Computed values

We ran r2SCAN on ZrPt2 in I4/mmm and found that its heat of formation is -1.09 eV/atom.
When orthorhombic ZnSnN2 in #33 is calculated with WC (remark: doubtful: it includes the strain energy of another functional's geometry), the heat of formation is -0.05 eV/atom.
When K4CdP2 in #166 is calculated with r²SCAN+rVV10, the heat of formation is -0.45 eV/atom.
When Hf2CrRh in #123 is calculated with r2SCAN, the heat of formation is -0.44 eV/atom.